crystal & symmetry & case & method & remark & result \\
\hline
Si$_{3}$Ge(112) [diamond structure (110)] covered by CuAlS$_{2}$(110) & - & - & r2SCAN+rVV10 & - & interface dipole -0.13 eV \\
K$_{3}$TiV$_{2}$O$_{8}$ & C2/m & - & hybrid DFT (HSE06) & - & theoretical band gap 1.44 eV \\
ordered In$_{0.875}$Ga$_{0.125}$P & F$\bar{4}$3m & gallium-site manganese ($\mathrm{Mn_{Ga}}$), in the growth that favours it most & r2SCAN+rVV10 with HSE06 band edges & - & formation energy with Fermi level in mid gap 0.67 eV \\
BaHf(PO4)2 & C2/m & O vacancy, site 4i at 0.31 0 0.9, in the growth that favours it most & r2SCAN with HSE06 band edges & - & formation energy with Fermi level at valence band top (charge +2) -4.76 eV \\
GaSb(110) covered by TaN & - & - & DFT (r2SCAN) & - & interface energy 0.91 J/m² \\
Zr$_{6}$MnAl$_{2}$ & P$\bar{6}$2m & - & r2SCAN+SOC & - & magnetic anisotropy constant 0.044 MJ/m³; magnetic anisotropy energy 0.052 meV per magnetic atom \\
La$_{2}$Rh$_{3}$AuAs$_{4}$ & P$\bar{4}$m2 & - & DFT (r2SCAN) & - & quadrupole coupling size (Au) 38.5 MHz; highest NQR line (Au) 19.3 MHz \\
Sb(0001) on TiO2-ended SrTiO3(001) (cubic perovskite structure) & - & - & r2SCAN+rVV10 & this method failed a lab check: a work of adhesion's change between two substrates & contact angle 78 degrees \\